Calculated properties

1. InGaZnO$_{4}$ in a low-density amorphous state at 5.24 g/cm³, O atom (bonded to 2 In, 1 Ga and 1 Zn; 3.83 Å from the defect) at an O vacancy holding one H (charge -1; as H on metal; the missing O was bonded to 2 In and 1 Ga; nearest metals Ga at 1.8 Å, In at 2.2 Å, In at 2.5 Å, Ga at 3.2 Å and In at 3.5 Å): r2SCAN (remark: not checked against measurements; a learned potential made the glass; metals trap two of the electrons, and in HSE06 such forms are almost never as stable as charge +1; includes a lasting rearrangement of the glass; without the cell's charged background, about 0.2 eV higher per unit of positive charge; with the core hole its sign may differ) initial-state ΔBE(O 1s) vs. the O mean in the defect-free film 0.19 eV, initial-state O 1s core-level binding energy shift relative to the same atom in the defect-free structure -0.33 eV